First-principles data

crystal & symmetry & functional & ⟨d⟩ from the Te site to its 2 NNs [Å] \\
\hline
monoclinic RbAuSeTe2 & C2/c, no. 15 & r2SCAN & 2.617 \\
Rb2AuAgTe2 & C2/m & r2SCAN & 2.644 \\